Computed values

compound, system, theory, remark, "surface stress σs parallel to the 3.18 Å side of the cell (+ tensile, − compressive) [N/m]", "τ⊥ (surface stress normal to the 3.18 Å cell edge, tension positive) [N/m]", shear surface stress abs(f12) (axis 1 along the 3.18 Å lattice vector) [N/m]
free-standing (110) film of 3 cation layers cut from zinc blende (F-43m) GaN, "indexed on a 4.5 × 4.5 × 4.5 Å cell, bare", r²SCAN+rVV10, not checked against measurements, -0.65, 0.76, 0.00